First-principles data

With r²SCAN+rVV10, we obtain for Ti-doped antipolar orthorhombic Pbca Hf0.5Zr0.5O2 with 6.25% of the cation sites occupied by Ti (polar-phase (111) in-plane lattice, ε∥ = +2%, this phase in its lowest-energy epitaxial orientation, single quasirandom Hf15Zr15Ti2O64 supercell) an effective coordination number of Ti of 6.1, a mean bond length of Ti of 2.047 Å, an effective coordination number of Hf of 6.8, a mean bond length of Hf of 2.148 Å, an effective coordination number of Zr of 6.8 and a mean bond length of Zr of 2.161 Å.
Calculations on a rutile TiO2 supercell (16 formula units) containing 1 oxygen vacancy and 2 Al substituting for Ti (lowest-energy configuration found, (101) film under -1% biaxial strain, space group P1) with r²SCAN+rVV10 (remark: not checked against measurements; the rutile cell can't hold a distortion that may lower it; for one orientation of the dopants) yield an effective coordination number of Ti of 5.6, a largest displacement of Ti from its ideal site of 0.40 Å and a largest displacement of O from its ideal site of 0.19 Å.
With r²SCAN+rVV10, we obtain for RP-structured Sr4Ti3O10 ((001) film at -1% biaxial strain, space group Cmce) (remark: not checked against measurements) an effective coordination number of Ti of 6, a largest displacement of Ti from its ideal site of 0.05 Å and a largest displacement of O from its ideal site of 0.18 Å.
With r²SCAN+rVV10, we obtain for rutile TiO2 codoped with 1 Al_Ti and 1 F_O per 8 f.u. (lowest-energy configuration found, (110) film under -2% biaxial strain, space group Cm) (remark: not checked against measurements) an effective coordination number of Ti of 5.6, a largest displacement of Ti from its ideal site of 0.27 Å, a largest displacement of O from its ideal site of 0.08 Å and a largest displacement of F from its ideal site of 0.08 Å.
With r²SCAN+rVV10, we obtain for Ti-doped antipolar orthorhombic Pbca ZrO2 with 6.25% of the cation sites occupied by Ti (polar-phase (111) in-plane lattice, ε∥ = -2%, this phase in its lowest-energy epitaxial orientation, single quasirandom Zr30Ti2O64 supercell) an effective coordination number of Ti of 6.4, a mean bond length of Ti of 2.031 Å, an effective coordination number of Zr of 6.8, a mean bond length of Zr of 2.134 Å, an effective coordination number of O of 3.4 and a mean bond length of O of 2.124 Å.